Simulation summary

crystal  method  As-Cl bond length to the leaving ligand in the reactant [Å]  summed Wiberg-Mayer bond order to the departing ligand  relaxed force constant of the dissociating bond [N/m]  QTAIM charge of the leaving ligand in the reactant [e]  vertical electronic dissociation energy (unrelaxed fragments) [kJ mol⁻¹]
gas-phase reaction AsMe2Cl → AsMe2 + Cl  PBE0-D3(BJ)  2.203  0.86  214  -0.53  346